crystal  space group  theory  result
U₂PdRbS₄  Cmcm  DFT (r2SCAN)  avg. Bader charge (Rb) 0.81 e; avg. Bader charge (Pd) -0.05 e; avg. Bader charge (U) 1.95 e; avg. Bader charge (S) -1.16 e
La3MnGa3  C2/m  DFT (r2SCAN)  avg. Bader charge (La) 1.23 e; avg. Bader charge (Mn) 0.05 e; avg. Bader charge (Ga) -1.25 e
Ag₄Y₃AsS₈  R-3m  DFT (r2SCAN)  avg. Bader charge (Ag) 0.50 e; avg. Bader charge (Y) 2.02 e; avg. Bader charge (As) 0.91 e; avg. Bader charge (S) -1.12 e
RbAgRe2O8  C2/m  DFT (r2SCAN)  avg. Bader charge (Rb) 0.92 e; avg. Bader charge (Ag) 0.81 e; avg. Bader charge (Re) 2.90 e; avg. Bader charge (O) -0.94 e
RhMg₂CaBa  P4/mmm  DFT (r2SCAN)  avg. Bader charge (Ba) 0.92 e; avg. Bader charge (Ca) 1.14 e; avg. Bader charge (Mg) 0.99 e; avg. Bader charge (Rh) -4.03 e
InGeO₃  C2/c  DFT (r2SCAN)  avg. Bader charge (In) 1.46 e; avg. Bader charge (Ge) 2.48 e; avg. Bader charge (O) -1.32 e
NaGeAs3  P21/m  r2SCAN+rVV10  avg. Bader charge (Na) 0.83 e; avg. Bader charge (Ge) 0.16 e; avg. Bader charge (As) -0.33 e
Rh₅Ru₃  Pmm2  DFT (r2SCAN)  avg. Bader charge (Ru) 0.11 e; avg. Bader charge (Rh) -0.06 e
Ti5VN3  Cmmm  DFT (r2SCAN)  avg. Bader charge (Ti) 1.09 e; avg. Bader charge (V) 0.58 e; avg. Bader charge (N) -2.00 e
NiV₂O₁₀P₂  P2₁/c  r2SCAN+U  avg. Bader charge (Ni) 1.43 e; avg. Bader charge (V) 2.24 e; avg. Bader charge (P) 3.90 e; avg. Bader charge (O) -1.37 e
AuAgLa₂  Pmc2₁  DFT (r2SCAN)  avg. Bader charge (La) 1.36 e; avg. Bader charge (Ag) -1.15 e; avg. Bader charge (Au) -1.58 e
Co₁₂Sc₂As₇  P-6  DFT (r2SCAN)  avg. Bader charge (Sc) 1.61 e; avg. Bader charge (Co) 0.08 e; avg. Bader charge (As) -0.59 e
RhCaF₆  R-3  DFT (r2SCAN)  avg. Bader charge (Ca) 1.72 e; avg. Bader charge (Rh) 2.06 e; avg. Bader charge (F) -0.63 e
TaNi2Pt  I-4m2  DFT (r2SCAN)  avg. Bader charge (Ta) 1.56 e; avg. Bader charge (Ni) -0.20 e; avg. Bader charge (Pt) -1.15 e
Ni₉Cr₂Sb  P4/mmm  DFT (r2SCAN)  avg. Bader charge (Cr) 0.84 e; avg. Bader charge (Ni) -0.23 e; avg. Bader charge (Sb) 0.34 e
Na2Li2PbO4  C2/m  DFT (r2SCAN)  avg. Bader charge (Na) 0.87 e; avg. Bader charge (Li) 0.88 e; avg. Bader charge (Pb) 2.00 e; avg. Bader charge (O) -1.37 e